At the SOGGA11 level, a neutral O vacancy (V_O) in CsBiO2 in C2/c (supercell size: 32 atoms, reference: pure elements) (remark: doubtful: it includes the strain energy of another functional's geometry) shows a formation enthalpy of 2.85 eV.
At the r2SCAN+SOC level, the NbPtSi(010) surface in Pnma (slab thickness = 7.6 Å) shows a theoretical band gap of 0.00 eV.
According to SevenNet-l3i5 (machine-learned potential), F substituting for Cl (6-fold site) in RbCl2 in I4/mmm (1 in 20) has a substitution energy of -1.32 eV.
According to PBEsol+D3(BJ), a 2D sheet of GaAlSe3 in C2/m (1L) has a theoretical band gap of 1.82 eV.
According to optB88-vdW, HfZr4Zn in P4/mmm has a DOS within ~0.2 eV of EF of 1.315 states/eV per atom.
According to DFT (PBEsol), a neutral Ta-on-Hf antisite defect (Ta_Hf) (site 1 of 3) in Hf5TaRu6 in Immm (supercell size: 24 atoms, reference: pure elements) has a formation enthalpy of 1.03 eV.
At the r2SCAN+D3(BJ) level, Ga2TeSe in P63mc shows an atomic volume of 27.4 Å³/atom.
According to r2SCAN+rVV10, Mo3VTe8 in P-6m2 has a highest spin moment of any atom of 1.235 μB.
At the HSE06 hybrid DFT level, a neutral Zr-on-Hf antisite defect (Zr_Hf) in HfZrInAl in P4mm (32-atom simulation cell) shows a DOS within ~0.4 eV of EF of 0.524 states/eV per atom.
At the HSE06 hybrid DFT level, CdZn3S2Te2 in Pm shows a theoretical maximum gap around the Fermi energy of 1.361 eV and a theoretical energy gap between occupied and unoccupied states of 1.361 eV.
According to vdW-DF, the TiNi2Si6(10-10) surface in P-3m1 (slab thickness = 12.8 Å) has a DOS within ~0.2 eV of EF of 0.372 states/eV per atom.
At the HSE06 hybrid DFT level, the (100) surface of Nb2NiGe2 in C2/m (4.3 Å film) (remark: doubtful) shows a DOS within ~0.2 eV of EF of 0.440 states/eV per atom.
At the HSE06 hybrid DFT level, Ir3PtAl4 in Pmmm shows an atomic volume of 13.6 Å³/atom.
According to HSE12, the Nb5Mo4(10-10) surface in P-3m1 (slab thickness = 7.8 Å) (remark: doubtful: it includes the strain energy of another functional's geometry) has a specific surface energy of 3.13 J m-2.
At the MS-B86bl level, a neutral Rh-on-Co antisite defect (Rh_Co) in ScRhCoSi2 in I-4m2 (supercell size: 25 atoms, reference: pure elements) (remark: doubtful: it includes the strain energy of another functional's geometry) shows a formation enthalpy of -0.76 eV.
According to HISS, the YTi2Ga2(100) surface in I4/mmm (slab thickness = 8.0 Å) has a vacuum work function of 3.67 eV.
At the DFT (PBEsol) level, VPt2Pd6 in Fmmm shows a K0 of 228 GPa.
According to AM05, Sc4BiTe3 in Cmmm has a DOS within ~0.4 eV of EF of 0.721 states/eV per atom.
According to DFT (PBEsol), the (001) surface of orthorhombic SrSnO3 in Pnma (11.4 Å film) has a specific surface energy of 1.27 J m-2.
At the DFT (PBEsol) level, Sc at the Ir position (Sc_Ir) in B2 IrAl in Pm-3m (1 out of 16) shows a DOS within ~0.4 eV of EF of 0.427 states/eV per atom.
At the r2SCAN meta-GGA level, YLuH2O2S2 in Pm shows an atomic volume of 15.1 Å³/atom.
At the HSE06 hybrid DFT level, a neutral Be vacancy in BeCu2Cl4 in I-42m (35-atom cell) shows a theoretical maximum gap around the Fermi energy of 3.487 eV, a theoretical energy gap between occupied and unoccupied states of 0.287 eV, a M_tot per cell of 2 μB and a highest spin moment of any atom of 0.188 μB.
According to r2SCAN meta-GGA, Co2Ga3Sn in Fmm2 has a ΔEf of -0.08 eV/atom.
According to rigid-ion Morse (force field), the Gd2Si2O7(010) surface in P2_1/c (slab thickness = 11.0 Å) has a specific surface energy of 1.05 J m-2.
At the r2SCAN meta-GGA level, Mo substituting for Ta in Mg4AlTaO8 in F-43m (1 in 4) (remark: doubtful: the run may have ended in a false, metastable or unconverged electronic or spin state) shows a theoretical maximum gap around the Fermi energy of 2.595 eV and a theoretical energy gap between occupied and unoccupied states of 0.000 eV.
At the HSE06 hybrid DFT level, Cu2GeO3 in Cc shows a theoretical band gap of 1.69 eV.
At the optB88-vdW level, a neutral Pd-on-P antisite defect (Pd_P) in MgPd3P in P-1 (30-atom simulation cell) shows a DOS within ~0.4 eV of EF of 0.404 states/eV per atom.
According to HSEsol, B20 NiSi in P213 has a DOS within ~0.4 eV of EF of 0.243 states/eV per atom.
At the HSE06 hybrid DFT level, Zr at the Ta position (Zr_Ta) in Ta2GaC MAX phase (1 out of 16) shows a DOS within ~0.4 eV of EF of 0.286 states/eV per atom.
According to r2SCAN meta-GGA, Sr2MgS3 in P-3m1 has a harmonic average of the effective mass of holes over crystal directions of 0.557 m₀.
According to HSE06 hybrid DFT, a 2D sheet of ZrSn2Se6 has an a of 6.636 Å and a thickness between the outermost atoms of 3.128 Å.
At the HISS+SOC level, a neutral O interstitial in In4Ga3AlSb8 in Cm (32-atom cell) shows a theoretical maximum gap around the Fermi energy of 0.345 eV and a theoretical energy gap between occupied and unoccupied states of 0.345 eV.